Simulation summary

[DFT-LDA] KNa2BiBr6 (R3): elastic tensor component C13 = 17.15 GPa, elastic tensor component C33 = 25.44 GPa, elastic tensor component C44 = 6.81 GPa, ν_VRH = 0.391, v_L (polycrystal) = 2.556 km/s, polycrystalline transverse sound velocity = 1.080 km/s
[DFT (r2SCAN)] Sc₄TiVPd₆ (C2/m, #12) (remark: doubtful): lowest optical-branch frequency at the BZ center (negative for an imaginary mode) = -37.33 cm-1
[MACE-MPA-0 (machine-learned potential)] Ag₈CuNi (Cmmm, #65): G_VRH = 29.21 GPa, E_VRH = 79.11 GPa, highest phonon frequency at q = 0 for the cell used in the calculation = 174.6 cm-1, E_mix (ref. Ag₄Cu and Ag₄Ni, both I4/mmm) = -2.078 meV per atom, ν_VRH = 0.354, v_L (polycrystal) = 3.635 km/s
[PET-OMat-S (machine-learned potential)] B2 CoFe (Pm-3m), -3% biaxial strain in the (111) plane (remark: doubtful: this method may have relaxed the cell to another structure than the given one): energy relative to the unstrained structure = 24.63 meV per atom, mean in-plane stress (negative in compression) = -7.746 GPa
[AM05] W₈NbMo (P1̄, #2) (remark: doubtful): average DOS within approximately ±0.2 eV of the Fermi level = 0.463 states/eV per atom
[DFT (r2SCAN)] BeMg₃S₄ (Cm, #8): directional harmonic mean hole mass ⟨1/m_h*⟩⁻¹ = 0.727 m_e, highest phonon frequency at q = 0 for the cell used in the calculation = 524.8 cm-1
[r²SCAN+SOC] GaIn₆N₂As₅ (R3m, #160): average DOS within approximately ±0.4 eV of the Fermi level = 0.083 states/eV per atom
[DFT (r2SCAN)] Sr₃CaSb₈ (Cm, #8): polycrystalline transverse sound velocity = 1.906 km/s, θ_D from elastic constants = 198.9 K
[DFT (r2SCAN)] delafossite AgAlO₂ (R3̄m, #166), +1.6% (0001) biaxial strain: calculated E_g (direct) = 3.378 eV
[rVV10] LaYRuPd (F4̄3m, #216): calculated energy gap = 0.00 eV
[DFT (PBEsol)] CoPd₅ (P6̄2m, #189), +0.75% (101̄0) biaxial strain: average DOS within approximately ±0.2 eV of the Fermi level = 1.381 states/eV per atom, DOS spin polarization near E_F = -71.03 %, largest local magnetic moment (spin contribution) = 2.225 Bohr magnetons, energy relative to the unstrained structure = 1.466 meV per atom, mean in-plane stress (negative in compression) = 2.261 GPa
[DFT (PBEsol)] BaIn2S2Se2 (Cccm) (remark: without LO-TO splitting): highest Γ-point phonon frequency = 328 cm-1